First-principles data

r²SCAN gives a vacant Al site near the interface of Si3N4 on both polar faces of Al0.25Ga0.75N (3.9 Å into the Al0.25Ga0.75N from interface 2, the N face, (000-1), of Al0.25Ga0.75N against Si3N4, at a site bonded to 4 N) (remark: one site in one model; a metastable level in HSE06; the defect moves or rebonds away from this site; the same calculation in HSE06 missed its lab check) a (+3/+2) charge transition level above the VBM of Al0.25Ga0.75N of 0.51 eV.